First-principles data

Task: estimate the r2SCAN result for the (100) facet of CuGeSiP$_{3}$ (Cm, monoclinic).
Answer: surface energy 0.99 J/m2

Q: What does r2SCAN+U+rVV10 give for the (001) surface of NdVO3 (Pnma)?
A: The surface energy is 1.72 J/m2.

Q: What does HSE06+MBD-FI (on r2SCAN+rVV10's structures) give for MoZnTeO$_{6}$ (P2$_{1}$2$_{1}$2, orthorhombic) (scheme: MBD-FI, parts: layers)?
A: The HSE06 exfoliation energy per unit area with many-body dispersion (MBD-FI) is 24.5 meV Å⁻².

Q: What does r2SCAN give for alpha-titanium aluminium carbide 312?
A: The γ (most stable face and termination) is 1.76 J/m2 and the electron work function for the energetically most favorable surface orientation and termination is 4.33 eV.